crystal & space group & functional & remark & result \\
\hline
NpH3CPO5 & P-1 & r2SCAN+rVV10 & has imaginary modes & most imaginary phonon frequency -28 cm-1; highest phonon frequency 3144 cm-1 \\
BaCuF6 & R-3m, no. 166 & r²SCAN & has imaginary modes & most imaginary phonon frequency -175 cm-1 \\